DFT results

An In atom (with a share of the trapped electrons; neighbours O at 2.14, 2.18, 2.30 and 2.32 Å; nearest metal Ga at 2.61 Å; 1.52 Å from the defect) at an O vacancy holding one H (charge -1; as H on metal; the missing O was bonded to 1 In, 1 Ga and 1 Zn; nearest metals In at 1.5 Å, Ga at 1.6 Å, Ga at 2.6 Å, Ga at 3.5 Å and Ga at 3.6 Å) in amorphous InGaZnO4 was studied in r2SCAN ΔSCF (remark: not checked against measurements; a learned potential made the glass; the structure isn't a minimum in HSE06; metals trap two of the electrons, and in HSE06 such forms are almost never as stable as charge +1; without the cell's charged background, about 0.2 eV higher per unit of positive charge), where its core-level In 3d binding-energy shift (relative to its element's mean in the defect-free film) equals -0.48 eV.